compound; space group; functional; result
Y2IrPtSi4; Amm2; DFT (r2SCAN); "yttrium 4d density of states at the Fermi energy per eV per yttrium atom 0.44; iridium 5d density of states at the Fermi energy per eV per iridium atom 0.28; platinum 5d density of states at the Fermi energy per eV per platinum atom 0.16; silicon 3p density of states at the Fermi energy per eV per silicon atom 0.21"
La6Ir2AsSe3; C2/m; r²SCAN+rVV10; density of states at the Fermi level 0.40 per eV per atom
Cu3Au-type Ni3Sn; -; DFT (r2SCAN); "mean Bader atomic volume of nickel 11.8 Å³; mean Bader atomic volume of tin 14.7 Å³"
C10H11N3OS; P-1; r²SCAN+rVV10 shifted to the HSE06 gap; "refractive index (589 nm, 29° from c) 1.55; refractive index for 589 nm light polarised at an angle of 51° to the a-axis 1.88; n (λ = 589 nm, E at 35° to b) 2.05"